First-principles data

a Si dangling bond (backed by one Ge, one O and one Si) with added O near the interface of HfO2/SiO2 on Si0.75Ge0.25(001) strained to Si, 0.6 Å into the Si0.75Ge0.25 from interface 1, the upper (001) face of Si0.75Ge0.25 against SiO2 by r2SCAN meta-GGA (remark: one site in one model; one charge is only metastable; a lower structure may be missing; the passivant also bonds to other atoms; the same calculation in HSE06 missed its lab check) → defect transition level (0/-1) above E_V of Si0.75Ge0.25 -0.37 eV
N dangling bond (backed by two Si) near the interface of nitrided SiO2 on Si0.75Ge0.25(110) strained to Si, at a depth of 0.2 Å in the Si0.75Ge0.25 from interface 2 by r2SCAN meta-GGA (remark: one site in one model; the defect moves or rebonds away from this site; the same calculation in HSE06 failed its lab check on Si and SiC) → defect transition level (+1/0) above E_V of Si0.75Ge0.25 0.13 eV
interstitial H near the interface of pseudomorphic Si0.75Ge0.25 on Si(001), 6.8 Å into the Si from interface 1, bonded to 2 Si at charge +1, bonded to 1 Si at charge -1 by HSE06 hybrid DFT (remark: one site in one model; a metastable level; this method missed its lab check) → defect transition level (+1/0) above E_V of Si0.75Ge0.25 0.66 eV, CTL (+1/0) depth below the Si0.75Ge0.25 CBM 0.25 eV, Fermi energy relative to the Si VBM at which charge states +1 and 0 are equally stable 0.92 eV, separation of the Si conduction-band bottom from the +1/0 charge-state transition level, E_CBM − ε 0.21 eV, defect transition level (0/-1) above E_V of Si0.75Ge0.25 0.37 eV, CTL (0/-1) depth below the Si0.75Ge0.25 CBM 0.54 eV